First-principles data

Calculations on Be on Ga's site in CuAu-I ordered InGaAs2 (P-4m2) (In and Ga in alternate (001) planes (the real alloy is mostly random), charge -1) with r²SCAN yield a q_Bader(As) averaged over 4 atoms 2.3 Å from the defect center of -0.93 e, a q_Bader(Ga) averaged over 4 atoms 4.1 Å from the defect center of 0.68 e and a q_Bader(In) averaged over 8 atoms 4.1 Å from the defect center of 0.70 e.
Calculations on As substituting for Se at the I2 intrinsic stacking fault on (0001) in CdSe (P6₃mc) (charge -1) with r²SCAN (VASP) yield a Bader charge of As at the site nearest the fault plane of -0.7 e, a distance from As on the site closest to the fault plane to its nearest Cd neighbor of 2.554 angstrom, an off-center displacement of As at the site closest to the fault plane of 0.01 angstrom, a Bader charge of As far from the fault of -0.7 e, a shortest nearest-neighbour distance d(As–Cd) at a site remote from the fault of 2.554 angstrom and an off-center displacement of As far from the fault of 0.01 angstrom.
Calculations on As on Ga's site next to Si on Ga's site in zinc-blende GaAs (F-43m) (charge +1, atom: As with 4 As at 2.53 to 2.73 Å, part of the defect) with r²SCAN yield a ground-state Bader charge of As of 0.21 e and a change in As Bader charge relative to the perfect crystal of 0.88 e.